Calculated properties

PbSrF4 [P4/mmm] (using the SrCaF4 cell parameters) was studied in DFT-HSE06, where its theoretical Eg equals 5.4 eV.